Calculated properties

- amorphous In-Ga-O with In:Ga = 3:1, O atom (bonded to 3 In at 2.06 to 2.11 Å), defect-free, melt-quenched sample 6: r2SCAN with semicore states (remark: such values missed their lab check; a learned potential made the glass) ¹⁷O QCC (C_Q) 4.59 MHz
- hydroxylated α-cristobalite SiO2(101) (single silanols, 4.9 OH/nm²), band of the Si-O stretch of OH bonded to Si (mixed with the motion of the slab's own bonds; bend of OH bonded to Si; the higher in wavenumber of 2 such; 3 modes per cell) at the reacting site after the step La-O-H* + HfCl4 → La-O-HfCl3* + HCl (earlier: LaCp3 binds at O-H and loses Cp as CpH, then H2O replaces the grafted group's Cp with OH, releasing CpH (twice)), 1.6 nm² supercell: r2SCAN+rVV10 (remark: such values missed their lab check in r2SCAN+rVV10; the product may have lower forms) intensity-weighted average harmonic wavenumber 972 cm^-1, harmonic frequency of the deuterated isotopologue (D replacing H) 952 cm^-1
- reduced-density amorphous InGaZnO4 (ρ = 5.24 g cm⁻³), O atom (neighbours Ga at 1.89 Å (which has 4 O), In at 2.06 Å (4 O), In at 2.22 Å (6 O)), defect-free, melt-quenched sample 1, broadened by 1 eV, energy scale aligned to the experimental peak of ZnO: LAK with a full core hole on r2SCAN geometries (remark: such values missed their lab check; a learned potential made the glass) E_onset (O K-edge, σ = 0.25 Mb) 531.15 eV, O K-edge XAS intensity-weighted average energy (IWAE, 528–548 eV) 538.42 eV, photon energy of the 1st of 2 absorption maxima at the oxygen K edge 533.6 eV, position of the 2nd of 2 oxygen K-edge absorption peaks 540.8 eV
- monoclinic ZrO2, Pb on the Zr site, total spin moment of 1 μB in the +1 charge state and 0 μB in the 0 charge state: DD-r2SCAN (remark: the host also self-traps holes; from an extrapolated curve; such barriers missed their lab check, and real ones can be far lower) classical h⁺ capture barrier (CCD curve crossing, q_initial = 0) 0.05 eV, nonradiative hole capture barrier in the Marcus approximation, charge state 0 before capture 0.08 eV
- single Cu adatom on 1 ML pseudomorphic Co/Rh(111): PBEsol (remark: the added element's arrangement is assumed) dTS(ad–Co), shortest, lowest-barrier hop 2.29 Å, hTS of the easiest hop (zero at the clean surface's outermost atom) 1.68 Å, q_Bader at the saddle point of the easiest hop -0.07 e, unsigned Hirshfeld spin moment of the adatom in the transition state for the easiest hop 0.09 μ_B
- the gas-phase dissociative electron attachment e⁻ + ScCl3(NHMe2) → ScCl2(NHMe2) + Cl⁻: CCSD(T)//ωB97X-D3(BJ) (remark: not checked against measurements) thermodynamic threshold (T = 0 K) 2.04 eV
- h-BN in P63/mmc, C on N's site next to a vacancy of N, at the measured lattice, charge +1, spin 1/2, about Cs symmetry, nucleus: B with 2 N at 1.40 to 1.41 Å, 2.85 Å from the atom with the most spin: HSE06 (remark: in a test radical the isotropic part was over 25% off the all-electron value) isotropic ¹¹B hyperfine coupling constant -3.53 MHz, dipolar hyperfine coupling T of ¹¹B (A∥ = a_iso + 2T) 0.62 MHz
- wurtzite AlN, Li–S defect pair (Li_Al–S_N), charge +1, spin 1, about Cs symmetry, nucleus: Al with 4 N at 1.86 to 1.93 Å, 1.93 Å from the atom with the most spin, mean of 2 alike: PBEsol on HSE06 geometries aluminum-27 nuclear quadrupole coupling eQV_zz/h 6.36 MHz, spin-up minus spin-down electron count in the atom's Voronoi cell 0.005 electrons